When Hf2W3N5 in R-3m, No. 166 is calculated with LAK (remark: doubtful: it includes the strain energy of another functional's geometry), the formation energy is -0.49 eV per atom.

When ZnAl6SnN8 in Pm, No. 6 is calculated with r2SCAN+D3(BJ) (remark: doubtful: it includes the strain energy of another functional's geometry), the formation energy is -1.30 eV per atom.

When Hf2TiVN4 in P4mm, No. 99 is calculated with LDA (remark: doubtful: it includes the strain energy of another functional's geometry), the formation energy is -1.93 eV per atom.

We ran PBEsol on Zr6BSnSi in P-62m, No. 189 and found that its formation energy is -0.59 eV per atom.

We ran SevenNet-l3i5+D3(BJ) (machine-learned potential) on LiBiCl4 in C2/m, No. 12 and found that its formation energy is -1.37 eV per atom.

We ran r2SCAN on HgZn2O3 in P3m1, No. 156 and found that its formation energy is -1.13 eV per atom.

We ran PBEsol on Cd4BeSe2Te3 in Imm2, No. 44 and found that its formation energy is -0.41 eV per atom.

We ran PET-OMAD-S (machine-learned potential) on In2AlNAs2 in Cm, No. 8 and found that its formation energy is -0.24 eV per atom.